First-principles data

Compound	Space group	System	Method	Remark	Surface energy [J/m2]
Cs2Al2P2S	C2/m	(010) surface, 9.9 Å film	HISS+SOC	doubtful: it includes the strain energy of another functional's geometry	0.44
TiCoAl(001) surface	Cmcm	8.0 Å film	mBEEF	doubtful: it includes the strain energy of another functional's geometry	2.14
Nb$_8$In(100) surface	I4/mmm	9.8 Å film	DFT-HSE06	doubtful: it includes the strain energy of another functional's geometry	2.64
YScSb(100) surface	P4/nmm	10.7 Å film	DFT (LDA)	doubtful: it includes the strain energy of another functional's geometry	1.40
Ni$_3$Si$_4$(010) surface	C2/m	7.2 Å film	PET-OMat-S (machine-learned potential)	-	1.59
VPd$_5$(010) surface	Cmmm	17.1 Å film	r2SCAN+rVV10	doubtful: it includes the strain energy of another functional's geometry	1.85
TiIn$_3$(100) surface	I4/mmm	4.2 Å film	DFT-HSE06	doubtful: it includes the strain energy of another functional's geometry	1.06
Nb2Ru3Al	P4/mmm	(101) surface, 11.7 Å film	DFT-HSE06	doubtful: it includes the strain energy of another functional's geometry	2.83
Pb$_2$SeTe(100) surface	Pmn2$_1$	4.5 Å film	TM	doubtful: it includes the strain energy of another functional's geometry	0.29
Ca3Ag2Ge4	C2/m	(010) surface, 6.5 Å film	MACE-MPA-0 (machine-learned potential)	-	0.77
LaYInGa(110) surface	P4mm	7.8 Å film	optPBE-vdW	doubtful: it includes the strain energy of another functional's geometry	0.97
Ti$_6$CN$_2$O$_3$(100) surface	C2/m	19.1 Å film	DFT-PBEsol	-	1.47